r²SCAN+rVV10 gives one helium atom on free-standing single-layer hexagonal BN containing a single boron vacancy (in the physisorbed state) a net spin moment of 1 μB, a size of the largest atomic moment that opposes the main one (in its PAW sphere) of 0.55 μB and a size of the largest atomic moment (in its PAW sphere) of 0.61 μB. HSE06-D3//r²SCAN+rVV10 gives Si(nPr)(OMe)3 adsorbed on Si(100)-(2×1), with one OH and one H on each dimer, and every OH on the same side of the row (adsorbed without dissociation, 0.42/nm²) (remark: not checked against measurements) an adsorption energy (negative if bound) of -0.88 eV. HSE06 (partly with r²SCAN force constants) + T-matrix and Boltzmann transport predicts that Zr at the Ga position (ZrGa) in zinc-blende gallium(III) arsenide (net charge +1 per defect, number density 1 x 10^20/cm^3, scattering by free charge carriers excluded) (remark: the same calculation in r2SCAN missed its lab check on dopants that give free carriers; from a small supercell, whose images affect the defect strongly) has a mean phonon-defect scattering rate from the mass change alone (0.5 THz) of 0.0010 ns⁻¹, a mean phonon-defect scattering rate from the mass change alone (1 THz) of 0.021 ns⁻¹, a mean phonon-defect scattering rate from the mass change alone (1.5 THz) of 0.18 ns⁻¹, a mean phonon-defect scattering rate from the mass change alone (2 THz) of 1.8 ns⁻¹, a mean phonon-defect scattering rate from the mass change alone (3 THz) of 3.1 ns⁻¹ and a mean phonon-defect scattering rate from the mass change alone (4 THz) of 0.51 ns⁻¹. LAK on r²SCAN geometries predicts that an In atom (neighbours O at 2.07, 2.09, 2.10, 2.17 and 2.34 Å; nearest metal Ga at 3.26 Å; 5.02 Å from the defect) at an O vacancy (charge +1; the missing O was bonded to 1 In and 2 Ga; nearest metals Ga at 1.5 Å, Ga at 2.5 Å, In at 2.6 Å, In at 3.4 Å and Ga at 3.6 Å) in amorphous In-Ga-O with In:Ga = 1:5 (remark: a learned potential made the glass; this form is never the stable one in HSE06) has a net s spin on the atom (in its PAW sphere) of 0.003 electrons, a net p spin on the atom (in its PAW sphere) of 0.003 electrons and a net d spin on the atom (in its PAW sphere) of 0.001 electrons. PBEsol (partly with r²SCAN force constants) + T-matrix and Boltzmann transport predicts that As at the Si position (AsSi) in 4H-silicon carbide (4H, Si(k) site, q = +1, defect concentration 1×10²⁰ cm⁻³, free-carrier scattering neglected, directionally averaged) (remark: the same calculation in r2SCAN missed its lab check on dopants that give free carriers; the defect's scattering is probably a little low) has a lattice thermal conductivity at 300 K (with only the defect's force-constant change) of 413 W/(m K). HSE06 on r²SCAN geometries predicts that a Ga atom (bonded to 5 O; 3.30 Å from the defect) at interstitial H (charge -1; as a hydroxyl; nearest metals Zn at 2.5 Å, Ga at 2.6 Å, In at 2.8 Å, In at 2.9 Å and In at 3.0 Å) in amorphous In-Ga-Zn oxide (In:Ga:Zn = 2:3:1) (remark: such values missed their lab check; a learned potential made the glass; metals trap two of the electrons, and in HSE06 such forms are almost never as stable as charge +1; includes a lasting rearrangement of the glass) has a quadrupole coupling C_Q of ⁷¹Ga of 17.7 MHz. binary-encounter-Bethe (BEB) theory on Hartree-Fock orbitals with an ωB97M-V threshold predicts that gaseous SiMe(OMe)2 (name: dimethoxo(methyl)silicon) (remark: not checked against measurements) has a total electron-impact ionization cross section at 50 eV of 13.1 Å², a total electron-impact ionization cross section at 70 eV of 14.1 Å², a total electron-impact ionization cross section at 100 eV of 13.9 Å², a total electron-impact ionization cross section at 200 eV of 11.3 Å², a total electron-impact ionization cross section at 500 eV of 6.73 Å² and a total electron-impact ionization cross section at 1000 eV of 4.11 Å². harmonic transition-state theory on optB88-vdW//rev-vdW-DF2 predicts that the reaction Al(N(CH3)3)* → Al* + N(CH3)3* on Ir(111) (remark: the same calculation in rev-vdW-DF2 missed its lab check on barriers) has a log10 of the forward rate constant in s⁻¹ (200 °C) of 0.1, a log10 of the forward rate constant in s⁻¹ (300 °C) of 2.4, a log10 of the forward rate constant in s⁻¹ (400 °C) of 4.0 and a log10 of the backward rate constant in s⁻¹ (300 °C, per site at unit coverages) of 7.0.